Simulation summary

We ran r2SCAN+rVV10 on SiHCl3 adsorbed on α-cristobalite SiO2(101) with 2.4 OSiMe3 and 2.4 OH per nm² (coverage 0.61 per nm², intact) (remark: not checked against measurements; one of several forms of this termination) and found that its adsorption energy (negative if bound) is -0.38 eV. When SnCl2 adsorbed on hydroxylated α-Al2O3(0001), with 15.3 bridging OH per nm² (coverage 0.73 per nm², intact) is calculated with rev-vdW-DF2//r2SCAN+rVV10 (remark: not checked against measurements), the adsorption energy (negative if bound) is -1.81 eV. We ran optB88-vdW//rev-vdW-DF2 on C₂H₂ on the (111) surface of rhodium precovered with 4.0 iodine atoms per nm² (1.01 nm² cell) (remark: the same calculation in rev-vdW-DF2 missed its lab check on clean surfaces) and found that its adsorption energy (negative if bound) is -2.14 eV and its change in adsorption energy from the clean surface (positive if weaker) is 0.58 eV. We ran r2SCAN+rVV10 on (CH3)2NH adsorbed on the clean Ta(110) surface (coverage 0.81 per nm², intact) (remark: this method missed its lab check) and found that its adsorption energy (negative if bound) is -1.44 eV. We ran RPBE//rev-vdW-DF2 on SiH₃F adsorbed at the Ni-terminated (100) face of δ-Ni₂Si, with axes b < a < c (remark: the same calculation in rev-vdW-DF2 missed its lab check) and found that its adsorption energy (negative if bound) is -1.19 eV and its formation energy (against HF(g), SiH4(g) and H2(g)) is -2.16 eV. We ran r2SCAN+rVV10 on pyridine adsorbed on bare Pt(111) (coverage 0.94 per nm², intact) (remark: this method missed its lab check) and found that its adsorption energy (negative if bound) is -2.09 eV. We ran r2SCAN+rVV10 on PEt3 adsorbed on bare Cu(111) (coverage 0.67 per nm², intact) (remark: this method missed its lab check) and found that its adsorption energy (negative if bound) is -1.99 eV. When HfCl₄ on Si(100)-(2×1) with each dimer atom capped by a single Br (coverage 0.85 per nm², intact) is calculated with rev-vdW-DF2//r2SCAN+rVV10 (remark: not checked against measurements), the adsorption energy (negative if bound) is -0.31 eV. We ran RPA@PBEsol//r2SCAN+rVV10 on InMe3 adsorbed on Si0.5Ge0.5(100)-(2×1), with one H on each dimer atom (coverage 0.82 per nm², intact) (remark: not checked against measurements; one random arrangement of the alloy; at best metastable, as a reacted form is lower in r2SCAN+rVV10) and found that its adsorption energy (negative if bound) is -0.42 eV. We ran r2SCAN+rVV10//rev-vdW-DF2 on CH₃CH₂OH on the (110) surface of molybdenum precovered with 5.3 bromine atoms per nm² (1.12 nm² cell) (remark: the same calculation in rev-vdW-DF2 missed its lab check on clean surfaces; the layer rearranges into a higher form than its reference, and a lower one may exist) and found that its adsorption energy (negative if bound) is -0.90 eV and its change in adsorption energy from the clean surface (positive if weaker) is 0.18 eV. We ran optB88-vdW//rev-vdW-DF2 on Cu(hfac)(vtms) adsorbed on Al-terminated θ-CuAl2(001) precovered with 5.5 CH3 per nm² (1.83 nm² cell, hfac: hexafluoroacetylacetonate, vtms: vinyltrimethylsilane, SiC5H12) (remark: the same calculation in rev-vdW-DF2 missed its lab check on clean surfaces; the surface itself rearranges; the layer rearranges into a higher form than its reference, and a lower one may exist; it may split as it lands) and found that its adsorption energy (negative if bound) is -2.58 eV and its change in adsorption energy from the clean surface (positive if weaker) is 1.10 eV. When dicobalt hexacarbonyl tert-butylacetylene adsorbed on amorphous Si3N4 with 4.3 NH2 and 4.3 NH per nm² (coverage 0.43 per nm², intact) is calculated with RPBE-D3//r2SCAN+rVV10 (remark: not checked against measurements; one small patch, and a learned potential made the glass; the surface is metastable, as it has a lower form), the adsorption energy (negative if bound) is -0.90 eV.